We ran r2SCAN+U+rVV10 on Ni$_{2}$Rb$_{3}$Cl$_{8}$ (space group C2) and found that its formation energy per atom is -1.4 eV atom⁻¹.
We ran r2SCAN on AlIr$_{6}$Sc$_{5}$ (space group Immm) and found that its unscreened plasma energy of the conduction electrons is 2.19 eV, its smallest principal value of unscreened ħω_p is 2.11 eV, its lowest plasmon energy ħω_pl is 13.87 eV, its −ε$_{1}$/ε$_{2}$ at 633 nm is 0.45, its fraction of incident sunlight absorbed by an opaque specimen is 39 % and its fraction of daylight transmitted by a 10-nm-thick film is 35 %.
When Ti3Fe2Ag (space group P4/mmm) is calculated with r2SCAN, the Fermi-level density of states is 0.59 per eV per atom.
We ran r2SCAN on ScY (space group C2/m) and found that its closest Sc–Sc contact distance is 3.22 Å and its shortest Y–Sc bond length is 3.40 Å.
When Au$_{2}$CaF$_{8}$ (space group I422) is calculated with r2SCAN, the electric field gradient V$_{zz}$ at Ca is 1.24 ×10²¹ V/m², the quadrupole asymmetry parameter for calcium is 0.00, the Ca quadrupolar coupling magnitude is 1.22 MHz, the highest pure quadrupole resonance frequency of calcium is 0.262 MHz, the electric field gradient V$_{zz}$ at F is 21.8 ×10²¹ V/m² and the quadrupole asymmetry parameter for fluorine is 0.07.
When HgKCsCl$_{4}$ (space group P2$_{1}$/m) is calculated with r2SCAN+rVV10 shifted to the HSE06 gap, the n(0) is 1.70, the clamped-ion dielectric permittivity ε(∞) is 2.89, the 589 nm refractive index is 1.73, the static electronic birefringence is 0.034, the birefringence at a wavelength of 589 nm is 0.034 and the Abbe number is 28.
We ran r2SCAN on TaRuSi (space group Pnma) and found that its D(E$_{F}$) with spin-orbit interaction is 0.63 per eV per atom and its cohesive energy including spin-orbit coupling is 6.80 eV atom⁻¹.
We ran r2SCAN on LaMg3In2 (space group Immm) and found that its Fermi-level density of states is 0.22 per eV per atom.
We ran r2SCAN on AmNaP$_{2}$S$_{6}$ (space group P-1) and found that its m$_{e}$* (6° from [101]) is 7.1 m_0, its m$_{e}$* (19° from [1−10]) is 11 m_0 and its m$_{e}$* (15° from [11−1]) is 23 m_0.
When Bi$_{2}$PbTe$_{2}$Se$_{2}$ (space group R-3m) is calculated with r2SCAN+rVV10, the electric field gradient V$_{zz}$ at Pb is 0.00 ×10²¹ V/m², the electric field gradient V$_{zz}$ at Bi is 0.46 ×10²¹ V/m², the quadrupole asymmetry parameter for bismuth is 0.00, the Bi quadrupolar coupling magnitude is 4.65 MHz, the highest pure quadrupole resonance frequency of bismuth is 0.775 MHz and the electric field gradient V$_{zz}$ at Te is -2.74 ×10²¹ V/m².
When Sr6BiSb2As (space group P21/c) is calculated with r2SCAN+rVV10, the first-order pressure coefficient of the electronic gap is 20.1 meV/GPa, the calculated dE_g/d ln V is -0.56 eV, the calculated logarithmic volume derivative of the minimum direct bandgap is -0.56 eV and the bulk modulus is 27.9 GPa.
We ran r2SCAN on Ni$_{2}$FeNb (space group I4/mmm) and found that its C11 is 256 GPa, its C12 is 180 GPa, its C13 is 152 GPa, its C33 is 324 GPa, its C44 is 121 GPa and its C66 is 128 GPa.
When SnNiP (space group P2$_{1}$/c) is calculated with r2SCAN, the number of 3p electrons per phosphorus atom in filled states is 3.7 and the P 3p-band center vs. E$_{F}$ (occupied states) is -3.88 eV.
When full-Heusler SnZrRu$_{2}$ is calculated with r2SCAN, the ratio of bulk modulus to shear modulus is 1.82, the longitudinal wave velocity is 5.94 km/s, the transverse sound velocity is 3.34 km/s, the average sound velocity is 3.72 km/s, the Debye temperature θ$_{D}$ is 434 K and the theoretical minimum κ$_{L}$ is 1.1 W m⁻¹ K⁻¹.
We ran r2SCAN on Sc2ZrFe9 (space group R-3m) and found that its Zr quadrupolar coupling magnitude is 31.2 MHz and its highest pure quadrupole resonance frequency of zirconium is 9.36 MHz.
When Y4Ag3 (space group I4/mmm) is calculated with r2SCAN, the bulk resistivity times mean free path along the axis where the product is largest is 43.1 ×10⁻¹⁶ Ω m² and the spin polarization of the current is -18 %.
When Ga$_{3}$Pd$_{12}$Mn (space group P4/mmm) is calculated with r2SCAN, the max. atomic-sphere spin moment m$_{s}$ is 4.10 μB.
We ran r2SCAN+rVV10 shifted to the HSE06 gap on ZrBr$_{4}$ (zirconium tetrabromide) (space group C2/c) and found that its absorption threshold for vertical transitions at α = 1 μm⁻¹ is 3.86 eV, its calculated onset energy in excess of the band gap E$_{g}$ is 0.25 eV, its absorption threshold for vertical transitions at α = 10 μm⁻¹ is 4.04 eV, its α at 589 nm (direct transitions only) is 0.00 per μm and its photovoltaic efficiency limit of a 0.5 μm film from direct optical transitions is 0.2 %.
When Pd$_{5}$La$_{2}$Ge$_{2}$ (space group P4/mmm) is calculated with r2SCAN, the interband contribution to ε$_{2}$ at 3 eV is 10 and the interband contribution to ε$_{2}$ at 5 eV is 9.7.
When AlCu$_{5}$Pt$_{2}$ (space group Pbam) is calculated with r2SCAN, the plasma energy is 5.53 eV, the square root of the mean-square Fermi velocity is 7.80 ×10⁵ m/s, the electrical resistivity times electron MFP is 13.5 ×10⁻¹⁶ Ω m², the ω$_{p}$,min is 5.23 eV, the largest principal value of ω$_{p}$ is 5.99 eV and the product of resistivity and electron mean free path along the most favourable axis is 11.3 ×10⁻¹⁶ Ω m².
We ran r2SCAN on Mo$_{2}$Ti$_{2}$C$_{3}$ (space group C2/m) and found that its mean Bader atomic volume of titanium is 9.9 Å^3, its mean Bader atomic volume of molybdenum is 13.7 Å^3 and its mean Bader atomic volume of carbon is 11.0 Å^3.
We ran r2SCAN on GaMg$_{2}$Li (space group Fm-3m) and found that its optical reflectivity R at 450 nm is 79 %, its optical reflectivity R at 550 nm is 76 %, its optical reflectivity R at 633 nm is 69 % and its optical reflectivity R at 650 nm is 68 %.
We ran r2SCAN on CuTa$_{4}$Ge (space group P4/mcc) and found that its mean Bader effective charge Q$_{B}$ of Ta is 0.64 e, its mean Bader effective charge Q$_{B}$ of Cu is -1.27 e and its mean Bader effective charge Q$_{B}$ of Ge is -1.28 e.
We ran r2SCAN on PtZr$_{5}$ (space group Cmmm) and found that its real part ε$_{1}$ of the complex permittivity for 633 nm light is -6.0 and its absorptive part ε$_{2}$ of the complex permittivity for 633 nm light is 20.